PBEsol run on Ti2CoNi (P4/mmm) finished: net magnetic moment μ = 0.00 μ_B/atom
r2SCAN+rVV10 run on BiAs₂S₄ (P1, triclinic) finished: net magnetic moment μ = 0.00 μ_B/atom
HSE06 run on BaZnSiO₄ (P6₃, hexagonal) finished: net magnetic moment μ = 0.00 μ_B/atom
r2SCAN run on NaHgPO₄ (Cmcm, orthorhombic) finished: net magnetic moment μ = 0.00 μ_B/atom
r2SCAN run on Ag₆ZnGa (P4/mmm, tetragonal) finished: net magnetic moment μ = 0.00 μ_B/atom
r2SCAN+rVV10 run on Tb₂SnS₅ (Pbam, orthorhombic) (remark: 4f moments left out) finished: net magnetic moment μ = 0.00 μ_B/atom
r2SCAN+rVV10 run on Cd₃BeSe₄ (I4̄2m, tetragonal) finished: net magnetic moment μ = 0.00 μ_B/atom
r2SCAN+rVV10 run on FeSi₈As₇S₈ (P1, triclinic) (remark: the magnetic order is undecided) finished: net magnetic moment μ = 0.12 μ_B/atom
r2SCAN run on YHf₂N₃ (P3̄m1, trigonal) finished: net magnetic moment μ = 0.00 μ_B/atom
r2SCAN run on Nb3Pt (Fm-3m) finished: net magnetic moment μ = 0.00 μ_B/atom
r2SCAN+rVV10 run on CsAuSnSe3 (C2/m) finished: net magnetic moment μ = 0.00 μ_B/atom
HSE06 run on ordered Cd₀.₂Zn₀.₈Se (I4̄m2, tetragonal) finished: net magnetic moment μ = 0.00 μ_B/atom
r2SCAN run on Au₂Be (I4/mmm, tetragonal) finished: net magnetic moment μ = 0.00 μ_B/atom
r2SCAN+rVV10 run on rock-salt NbC (Fm-3m) finished: net magnetic moment μ = 0.00 μ_B/atom
PBEsol run on CuAsO₄ (C2/c, monoclinic) finished: net magnetic moment μ = 0.00 μ_B/atom
r2SCAN run on CaTi₄Rh₅ (P4/mmm, tetragonal) finished: net magnetic moment μ = 0.00 μ_B/atom
r2SCAN run on Ag₁₆Hg₇RuSi₈O₃₂ (P1, triclinic) (remark: the magnetic order is undecided) finished: net magnetic moment μ = 0.05 μ_B/atom
r2SCAN run on AcNiSn (Pnma) finished: net magnetic moment μ = 0.00 μ_B/atom
r2SCAN+U run on Ca₂AgMn₂V₃O₁₂ (I4₁/acd, tetragonal) finished: net magnetic moment μ = 0.00 μ_B/atom
r2SCAN run on C15 GdCo₂ finished: net magnetic moment μ = 1.70 μ_B/atom; vs experiment: saturation moment per atom 1.6 μB (MgCu2 type)
r2SCAN+rVV10 run on chalcopyrite MgGeSb₂ finished: net magnetic moment μ = 0.00 μ_B/atom
r2SCAN run on TaWNi₆ (Pmm2, orthorhombic) finished: net magnetic moment μ = 0.00 μ_B/atom
r2SCAN run on Y3Ni2Al9 (Immm) finished: net magnetic moment μ = 0.00 μ_B/atom
HSE06+D3 run on CsSmZnTe₃ (Cmcm, orthorhombic) (remark: 4f moments left out) finished: net magnetic moment μ = 0.00 μ_B/atom